First-principles data

one H<sub>2</sub>O molecule on an unsupported monolayer of h-BN perforated by an N-centred four-atom vacancy cluster with 6 singly H-capped rim atoms by rev-vdW-DF2 on r²SCAN+rVV10 geometries (remark: r2SCAN+rVV10 missed its lab check on the few such cases measured) → physical adsorption energy (negative = energetically favorable) -0.360 eV